Computed values

We ran r2SCAN on a (001) slab of CaSi (about 10 Å thick, with Ba for the outermost Ca) (remark: doubtful) and found that its electronic density of states near the Fermi level (within about 0.2 eV) is 0.302 states/eV per atom.
We ran r2SCAN on ZrTiNb (P-6m2, No. 187) and found that its atomic volume is 19.3 Å^3/atom.
We ran PBE on the (11-20) face of WC-type NbN (5.9 Å film) and found that its electronic density of states near the Fermi level (within about 0.2 eV) is 0.627 states/eV per atom.
We ran PBEsol on CoNi (R-3m) and found that its calculated energy gap is 0.00 eV.